Computed values

compound; case; functional; remark; mean ICOHP before the modification step for the back bonds to germanium that remain intact, at a lifted surface germanium atom bonded to 3 of the added hydrogen atoms [eV]; ⟨ICOHP⟩ of intact backbonds to Ge after modification (lifted surface Ge bound to 3 added H) [eV]
Ge(111) terminated with 1 ML H (one per top Ge atom) and carrying an extra 4.8 H/nm²; 1.25 nm^2 surface supercell; r2SCAN+rVV10; "a rebuilt layer, which a real surface needn't reach; from a provisional projection"; -5.29; -5.33